First-principles data

HSE06 on r2SCAN+rVV10 geometries gives monolayer Ga$_{2}$Se$_{3}$ in the α-In$_{2}$Se$_{3}$ structure (-1% in-plane biaxial strain, coherent polarization reversal, lattice parameters held fixed) (remark: not checked against measurements; not at this method's own saddle) a switching barrier of 40.82 meV per 5-atom cell.
HSE06 on r2SCAN+rVV10 geometries gives an α-In2Se3-type monolayer of In2S3 (at +1% biaxial strain, uniform polarization reversal at fixed lattice) (remark: not checked against measurements; not at this method's own saddle) a switching barrier of 78.90 meV per 5-atom cell.
r²SCAN predicts that monolayer Ga$_{2}$S$_{3}$ in the α-In$_{2}$Se$_{3}$ structure (-4% in-plane biaxial strain, coherent polarization reversal, lattice parameters held fixed) (remark: not checked against measurements) has a switching barrier of 142.73 meV per 5-atom cell.